With RPBE//rev-vdW-DF2, we obtain for the splitting of surface-bound HCl into adsorbed chlorine and hydrogen atoms on Si-terminated Mo3Si(110) (remark: the saddle is mainly another motion than the bond's breaking) an E_a,app (from the gas-phase reactant) of 0.13 eV.
Calculations on the reaction chd* → cyclo[CH2CHCHCHCHCH]* + H* on Ru(0001) precovered with 9.8 O per nm² (1.02 nm² cell, chd: 1,3-cyclohexadiene) with optB88-vdW//rev-vdW-DF2 (remark: the same calculation in rev-vdW-DF2 missed its lab check on clean surfaces' barriers; any barrier to entering the layer is left out) yield an E_a,app (from the gas-phase reactant) of -0.97 eV.
With r²SCAN+rVV10//rev-vdW-DF2, we obtain for surface decomposition of SiI2* to SiI* + I* on the Si termination of tetragonal-phase MoSi2(112) (remark: the same calculation in rev-vdW-DF2 missed its lab check) an E_a,app (from the gas-phase reactant) of -2.65 eV.
Calculations on the reaction SiCl3OC(CH3)(CHC(CH3)(O))* → acac* + SiCl3* on Ru/Si-terminated CsCl-type RuSi(110) (acac: acetylacetonate) with r²SCAN+rVV10//rev-vdW-DF2 (remark: the same calculation in rev-vdW-DF2 missed its lab check; DFT didn't follow the whole path) yield an E_a,app (from the gas-phase reactant) of -0.52 eV.
With optB88-vdW//rev-vdW-DF2, we obtain for C2H2* → 2 CH* on B-precovered Rh(111) (23.8 B/nm²) (slab cell with a surface area of 1.01 nm²) (remark: the same calculation in rev-vdW-DF2 missed its lab check on clean surfaces' barriers; the layer has a lower arrangement that the search missed; the surface itself rearranges; counts from the reactant's rearranged layer; the top may be too high, as its layer is in a higher form than the reactant's) an E_a,app (from the gas-phase reactant) of -2.42 eV.
With RPBE//rev-vdW-DF2, we obtain for HBr* → Br* + H* on Br-precovered Mo(110) (3.6 Br atoms/nm²) (slab cell with a surface area of 1.12 nm²) (remark: any barrier to entering the layer is left out; the saddle is mainly another motion than the bond's breaking) an E_a,app (from the gas-phase reactant) of 0.17 eV.
Calculations on C2H2* dissociation to CHC* and H* on the Al/Ni-terminated NiAl(110) surface at a preadsorbed I coverage of 3.2 nm⁻² (slab cell with a surface area of 0.94 nm²) with r²SCAN+rVV10//rev-vdW-DF2 (remark: the same calculation in rev-vdW-DF2 missed its lab check on clean surfaces' barriers; the barrier may be too high, as the path starts above the reactants' lowest state; any barrier to entering the layer is left out) yield an E_a,app (from the gas-phase reactant) of -0.99 eV.
With r²SCAN+rVV10//rev-vdW-DF2, we obtain for the elementary step AlHI2* → AlHI* + I* at the Al/Ir-terminated (110) surface of IrAl (remark: the same calculation in rev-vdW-DF2 missed its lab check; the barrier may be too low, as DFT didn't follow the whole path) an E_a,app (from the gas-phase reactant) of -3.42 eV.
With RPBE//rev-vdW-DF2, we obtain for the formation of surface-bound Ta(N(CH3)2)4 and N(CH3)2 fragments from adsorbed Ta(N(CH3)2)5 on the (110) face of Al3Ta terminated by Al atoms an E_a,app (from the gas-phase reactant) of 2.07 eV.
Calculations on the reaction Cu(acac)2* → Cu(acac)* + acac* on Al-terminated θ-CuAl2(001) precovered with 15.9 Al per nm² (1.83 nm² cell, acac: acetylacetonate) with rev-vdW-DF2 (remark: this method missed its lab check on clean surfaces' barriers; the saddle is mainly another motion than the bond's breaking) yield an E_a,app (from the gas-phase reactant) of -4.29 eV.
Calculations on the reaction SiH3OC(CH3)(CHC(CH3)(O))* → SiH2OC(CH3)(CHC(CH3)(O))* + H* on Sc/Si-terminated ScSi(010) (axes c < a < b) with rev-vdW-DF2 (remark: this method missed its lab check; it probably has a faster way to split) yield an E_a,app (from the gas-phase reactant) of -3.02 eV.
With optB88-vdW//rev-vdW-DF2, we obtain for the reaction Ir(EtCp)(cod)* → Ir(EtCp)* + cod* on Ir(111) precovered with 7.4 O per nm² (1.61 nm² cell, cod: 1,5-cyclooctadiene) (remark: the same calculation in rev-vdW-DF2 missed its lab check on clean surfaces' barriers; DFT didn't follow the whole path) an E_a,app (from the gas-phase reactant) of 0.16 eV.
Calculations on splitting of Zn(C2H5)Cl* into co-products ZnCl* and C2H5* on the (0001) face of cobalt with rev-vdW-DF2 (remark: this method missed its lab check; only an estimate, as no saddle converged; a reactant or product has no intact minimum) yield an E_a,app (from the gas-phase reactant) of -0.98 eV.
With rev-vdW-DF2, we obtain for the reaction HBr* → Br* + H* on Si-terminated C54-TiSi2(111) precovered with 8.8 Br per nm² (slab cell with a surface area of 1.36 nm²) (remark: this method missed its lab check on clean surfaces' barriers; the layer has a lower arrangement that the search missed; the surface itself rearranges; the layer rearranges into a higher form than its reference, and a lower one may exist; the search may have missed a lower arrangement of the layer; may include a further rebuilding of the surface; the layer is metastable) an E_a,app (from the gas-phase reactant) of 0.64 eV.
Calculations on Cl atom transfer from adsorbed SiCl3F to the Si-terminated Mo5Si3(110) surface, leaving SiCl2F* with RPBE//rev-vdW-DF2 yield an E_a,app (from the gas-phase reactant) of 1.04 eV.
Calculations on the decomposition of adsorbed Al(CH3CH(CH2)CH3)2(Me-amd) to adsorbed Al(CH3CH(CH2)CH3)2 and adsorbed Me-amd on the Al/Co-terminated (110) surface of CoAl (Me-amd: N,N'-dimethylacetamidinate) with optB88-vdW//rev-vdW-DF2 (remark: the same calculation in rev-vdW-DF2 missed its lab check) yield an E_a,app (from the gas-phase reactant) of -2.02 eV.
Calculations on the reaction Ni(CH2CHCH2)(Cp)* → Ni(cyclo[CCHCHCHCH])(CH2CHCH2)* + H* on Si-terminated NiSi2(111) precovered with 5.2 I per nm² (slab cell with a surface area of 1.15 nm²) with RPBE//rev-vdW-DF2 (remark: the surface itself rearranges; DFT didn't follow the whole path) yield an E_a,app (from the gas-phase reactant) of 3.68 eV.
With r²SCAN+rVV10//rev-vdW-DF2, we obtain for the elementary step AlH2Cl* → AlHCl* + H* on the Al-terminated (110) surface of γ-TiAl (remark: the same calculation in rev-vdW-DF2 missed its lab check; the slab's lower magnetic state isn't used) an E_a,app (from the gas-phase reactant) of -2.22 eV.